DFT results

1. TaZn2Si (space group P4/mmm, no. 123): DFT (PBEsol) bulk elastic modulus 149 GPa